DFT results

formula & system & functional & remark & distance from W to its nearest bonded C neighbour [Å] & longest W-C bond distance [Å] & W–Cu(surf) bond length [Å] & height above the topmost non-hydrogen atom of the adsorbate-free surface [Å] \\
\hline
clean Cu(100) surface & W atom (in C5O5W; bonded to 5 C, and to 4 Cu of the surface) of reacted W(CO)6 (split into C5O5W (on Cu) and CO (on Cu)), θ = 0.99 nm⁻² & r²SCAN+rVV10 & other products may be lower & 2.00 & 2.06 & 2.72 & 2.1 \\